DFT results

Calculations on P-4m2 GaAlAs2 with 3.4×10²⁰ Si atoms/cm³ occupying 3.12% of the Al positions (ordered alloy, periodic array of neutral dopants, at the undoped r2SCAN lattice, no spin-orbit coupling) with TASK on r²SCAN geometries (remark: the same calculation in HSE06 missed its lab check; the sampled k-points may miss some valleys) yield an E_F − E_V of 2.327 eV, a m*_opt (electrons) of 0.285 mₑ and a bare free-carrier plasmon energy of 1.29 eV.
Calculations on cubic ZnS (F-43m) containing 1.6×10²¹ cm⁻³ substitutional Al on Zn sites (6.25% site fraction) (periodic array of neutral dopants, at the undoped r2SCAN lattice, no spin-orbit coupling) with TASK on r²SCAN geometries (remark: the same calculation in HSE06 missed its lab check; the Fermi level is uncertain; the sampled k-points may miss some valleys) yield an E_F − E_V of 4.779 eV and a doping-induced increase in optical bandgap of 1.098 eV.
With LAK on r²SCAN geometries, we obtain for ZnTe (F-43m) with Al on 6.25% of the Zn sites (1.1×10²¹ cm⁻³) (periodic array of neutral dopants, at the undoped r2SCAN+rVV10 lattice, no spin-orbit coupling) (remark: the same calculation in HSE06 missed its lab check; the sampled k-points may miss some valleys) an E_F − E_V of 2.644 eV, a doping-induced increase in optical bandgap of 0.574 eV, a m*_opt (electrons) of 0.293 mₑ and a bare free-carrier plasmon energy of 2.29 eV.
With HSE06 on r²SCAN geometries, we obtain for BAs:C (F-43m, [C] = 2.3×10²¹ cm⁻³, 6.25% of the B sublattice) (periodic array of neutral dopants, at the undoped r2SCAN lattice, no spin-orbit coupling) (remark: this method missed its lab check; the band is ill-defined at some k-points; the Fermi level is uncertain) an E_F − E_V of 2.118 eV.
Calculations on V-doped ZnO (P63mc, 6.25% of Zn sites substituted, 2.6×10²¹ cm⁻³) (periodic array of neutral dopants, at the undoped r2SCAN lattice, no spin-orbit coupling) with LAK on r²SCAN geometries (remark: the same calculation in HSE06 missed its lab check; the Fermi level is uncertain) yield an E_F − E_V of 3.117 eV and a doping-induced increase in optical bandgap of 1.869 eV.
Calculations on cubic BN (F-43m) containing 2.7×10²¹ cm⁻³ substitutional S on N sites (3.12% site fraction) (periodic array of neutral dopants, at the undoped r2SCAN lattice, no spin-orbit coupling) with LAK on r²SCAN geometries (remark: the same calculation in HSE06 missed its lab check) yield an E_F − E_V of 5.900 eV, a m*_opt (electrons) of 0.476 mₑ and a bare free-carrier plasmon energy of 2.78 eV.
With TASK on r²SCAN geometries, we obtain for anatase TiO2 (I41/amd) with F on 3.12% of the O sites (1.8×10²¹ cm⁻³) (periodic array of neutral dopants, at the undoped r2SCAN lattice, no spin-orbit coupling) (remark: the same calculation in HSE06 missed its lab check) an E_F − E_V of 3.581 eV, a m*_opt (electrons) of 1.18 mₑ and a bare free-carrier plasmon energy of 1.46 eV.
Calculations on As-site-doped AlAs (F-43m) with 3.4×10²⁰ Se atoms per cm³ (1.56% of that sublattice) (periodic array of neutral dopants, at the undoped r2SCAN lattice, no spin-orbit coupling) with DFT (r2SCAN) (remark: the same calculation in HSE06 missed its lab check) yield an E_F − E_V of 2.016 eV, a m*_opt (electrons) of 0.376 mₑ and a bare free-carrier plasmon energy of 1.12 eV.
With LAK on r²SCAN geometries, we obtain for cubic BN (F-43m) containing 5.3×10²¹ cm⁻³ substitutional Si on B sites (6.25% site fraction) (periodic array of neutral dopants, at the undoped r2SCAN lattice, no spin-orbit coupling) (remark: the same calculation in HSE06 missed its lab check; the Fermi level is uncertain) an E_F − E_V of 6.303 eV.
Calculations on Al-site-doped AlAs (F-43m) with 6.8×10²⁰ Si atoms per cm³ (3.12% of that sublattice) (periodic array of neutral dopants, at the undoped r2SCAN lattice, no spin-orbit coupling) with DFT (r2SCAN) (remark: the same calculation in HSE06 missed its lab check) yield an E_F − E_V of 2.071 eV, a m*_opt (electrons) of 0.453 mₑ and a bare free-carrier plasmon energy of 1.44 eV.
Calculations on Te-site-doped ZnTe (F-43m) with 2.8×10²⁰ I atoms per cm³ (1.56% of that sublattice) (periodic array of neutral dopants, at the undoped r2SCAN+rVV10 lattice, no spin-orbit coupling) with LAK on r²SCAN geometries (remark: the same calculation in HSE06 missed its lab check; the sampled k-points may miss some valleys) yield an E_F − E_V of 2.519 eV, a doping-induced increase in optical bandgap of 0.424 eV, a m*_opt (electrons) of 0.240 mₑ and a bare free-carrier plasmon energy of 1.26 eV.
With TASK on r²SCAN geometries, we obtain for P-4m2 Si3Ge with 3.8×10²⁰ Sb atoms/cm³ occupying 1.04% of the Si positions (ordered alloy, periodic array of neutral dopants, site beside 2 Si and 2 Ge, at the undoped r2SCAN lattice, site symmetry mm2, no spin-orbit coupling) (remark: the same calculation in HSE06 missed its lab check; another form is close in energy, and other methods may prefer it; the sampled k-points may miss some valleys) an E_F − E_V of 1.076 eV, a m*_opt (electrons) of 0.433 mₑ and a bare free-carrier plasmon energy of 1.10 eV.
Calculations on P-site-doped AlP (F-43m) with 7.6×10²⁰ Se atoms per cm³ (3.12% of that sublattice) (periodic array of neutral dopants, at the undoped r2SCAN lattice, no spin-orbit coupling) with DFT (r2SCAN) (remark: the same calculation in HSE06 missed its lab check) yield an E_F − E_V of 2.279 eV, a m*_opt (electrons) of 0.419 mₑ and a bare free-carrier plasmon energy of 1.58 eV.